AlN, zinc atom occupying an aluminum lattice site next to a vacant nitrogen site, charge +1, spin 1/2, about Cs symmetry, nucleus: Al with 3 N at 1.82 to 1.83 Å, 3.53 Å from the atom with the most spin
functional: DFT-HSE06
remark: the isotropic part lacks core polarization
smallest-magnitude principal value of the ²⁷Al hyperfine tensor: -7.39 MHz
intermediate-magnitude principal value of the ²⁷Al hyperfine tensor: -7.43 MHz
largest-magnitude principal component of A(²⁷Al): 8.55 MHz